Simulation summary

| Formula | Space group | Functional | Result |
|---|---|---|---|
| Ir5ZnGa4 | P4/mmm | r2SCAN | principal component of the electric field gradient at the zinc site 0.86 ×10²¹ V/m²; η$_{Q}$(Zn) 0.00; size of the Zn NMR quadrupolar coupling C$_{Q}$ 2.53 MHz; highest ν$_{NQR}$(Zn) 0.759 MHz |
| orthorhombic Sc$_{7}$Ir$_{2}$Se$_{2}$ | Imm2 | r2SCAN | imaginary part of the interband dielectric function at 0.5 eV 47; imaginary part of the interband dielectric function at 0.75 eV 38; imaginary part of the interband dielectric function at 1 eV 32; imaginary part of the interband dielectric function at 1.25 eV 27; imaginary part of the interband dielectric function at 1.5 eV 19; imaginary part of the interband dielectric function at 2 eV 13 |